DFT results

DFT (r2SCAN) predicts that TiTa2O6 (C2/m) (remark: the magnetic order is undecided) has a net magnetic moment of 0.1 μB/atom.
DFT (r2SCAN) gives MgMo3S4 (P-1) a net magnetic moment of 0.0 μB/atom.
hybrid DFT (HSE06) predicts that ordered AlAs0.875P0.125 (F-43m) has a net magnetic moment of 0.0 μB/atom.
DFT (r2SCAN) predicts that Ga2SnO4 (Ama2) has a net magnetic moment of 0.0 μB/atom.